LAK on r2SCAN geometries gives an In atom (neighbours O at 2.05, 2.30, 2.33 and 2.35 Å; nearest metal In at 3.22 Å; 2.09 Å from the defect) with the most spin in its sphere at an O vacancy (charge +1; the missing O was bonded to 3 In; nearest metals In at 2.1 Å, In at 2.3 Å, In at 2.4 Å, Ga at 3.6 Å and Zn at 3.7 Å) in low-density amorphous structure of InGaZnO4 at 5.53 grams per cubic centimetre (remark: a learned potential made the glass; this form is never the stable one in HSE06) a s-orbital spin population in the atom's PAW sphere of 0.171 electrons, an on-site p spin magnetisation within the PAW radius of 0.063 electrons and a net spin of d character in the atom's projector augmented-wave sphere of -0.007 electrons.